## MoReS₄, 2D sheet, in-plane εxx = εyy = +2%
PET-OMAD-S (machine-learned potential) results
energy relative to the unstrained cell: 8.444 meV/atom
mean in-plane stress, positive in tension: 2.366 N/m

## TbCuIn [P6̄2m], ε_biax = -0.75% in the (0001) plane
PET-OMat-S (machine-learned potential) results
energy relative to the unstrained cell: 0.819 meV/atom
mean in-plane stress, positive in tension: -0.810 GPa